Computed values

α-quartz silica, Ir atom occupying a Si lattice site ($\mathrm{Ir_{Si}}$); DD-RSH-CAM; minimum Ir–O interatomic distance in charge state -1: 1.93 Å; off-centre displacement of the Ir atom at charge -1: 0.04 Å; minimum Ir–O interatomic distance in charge state -2: 1.98 Å; off-centre displacement of the Ir atom at charge -2: 0.13 Å; minimum Ir–O interatomic distance in charge state -4: 2.08 Å; off-centre displacement of the Ir atom at charge -4: 1.18 Å
indium gallium zinc oxide (R3m, #160), Ir atom occupying a Zn lattice site ($\mathrm{Ir_{Zn}}$); HSE06; minimum Ir–O interatomic distance in charge state +3: 1.83 Å; off-centre displacement of the Ir atom at charge +3: 0.21 Å; minimum Ir–O interatomic distance in charge state +2: 1.92 Å; off-centre displacement of the Ir atom at charge +2: 0.24 Å; minimum Ir–O interatomic distance in charge state +1: 2.01 Å; off-centre displacement of the Ir atom at charge +1: 0.21 Å